Simulation summary

Q: What does r2SCAN+rVV10 give for Mg₁₇Rb₂Te₁₈ in P4̄m2, no. 115?
A: The weighted surface energy of the Wulff shape is 0.32 J/m^2, the area fraction of the dominant facet family in the Wulff shape is 54 %, the Wulff shape flatness is 2.42, the elongation of the Wulff shape is 1, the equilibrium morphology sphericity is 0.75 and the energy of formation of a 5 nm nanocrystal is -0.930 eV per atom.

Q: What does r2SCAN meta-GGA give for Ni₂SiTe in R3m, no. 160?
A: The heat of formation is -0.30 eV per atom.

Task: estimate the r2SCAN meta-GGA result for Th₂NiN₃ in Immm, no. 71.
Answer: volumetric mass density 10.98 g/cm3, E_hull (compound itself excluded from the hull) 6 meV per atom, E_coh per atom 6.59 eV per atom and Fermi-level density of states 0.23 per eV per atom

Q: What does r2SCAN meta-GGA give for the half-Heusler PtHfGe (111) surface?
A: The γ_surf is 1.85 J/m^2.

Q: What does HSE06 hybrid DFT give for GdMgBO4 in Pnma?
A: The calculated band gap Eg is 7.01 eV.

Task: estimate the r2SCAN+rVV10 result for an interstitial H atom (Hᵢ) in BiPb₃Te₄ in Pm3̄m, no. 221.
Answer: Δμ_tot of the cell upon incorporation of a single H atom 0.00 μB

Task: estimate the r2SCAN meta-GGA result for AlNiCoZr in F4̄3m, no. 216.
Answer: heat of formation -0.57 eV per atom

Task: estimate the r2SCAN+rVV10 result for Ba₂₀CsO₂₀ in P1, no. 1.
Answer: G-modulus 34 GPa and Young's modulus (Y) 88 GPa

Task: estimate the r2SCAN+U result for Ir₂Ni₃₇O₄₀ in P1̄, no. 2.
Answer: bulk elastic modulus 207 GPa

Task: estimate the r2SCAN meta-GGA result for Nb₄O₁₁ in P1, no. 1.
Answer: G-modulus 70 GPa and Young's modulus (Y) 179 GPa

Task: estimate the r2SCAN meta-GGA result for a (101̄1)-oriented surface of magnesium sulphide (MgS) in P6₃/mmc, no. 194.
Answer: γ_surf 0.84 J/m^2

Q: What does r2SCAN meta-GGA give for Al₄Be₁₅O₂₁ in Cm, no. 8?
A: The volumetric mass density is 3.25 g/cm3, the E_hull (compound itself excluded from the hull) is 53 meV per atom and the E_coh per atom is 6.29 eV per atom.